{"compound": "native copper oxide, modeled as Cu₂O(100) with 5.6 bridging OH groups per nm², versus amorphous SiO₂ with 4.1 OH groups per nm²", "system": "initial uptake of tetrakis(ethylmethylamido)hafnium with no inhibitor, 10 Pa precursor partial pressure", "method": "transition-state theory on r2SCAN+rVV10 (no better than guessing on published processes)", "remark": "this method missed its lab check on sticking probabilities; first steps on ideal surfaces, not a film's selectivity; one patch of a glass that a learned potential made; the slab has a lower form; this approach missed its lab check on selectivity; uptake on SiO2 may be too high; uptake on oxidised Cu may be too high", "log₁₀ of the uptake-rate ratio of oxidized Cu to SiO₂ at 150 °C": 0.0, "log₁₀ of the uptake-rate ratio of oxidized Cu to SiO₂ at 250 °C": 0.0, "log₁₀ of the uptake-rate ratio of oxidized Cu to SiO₂ at 350 °C": 0.0}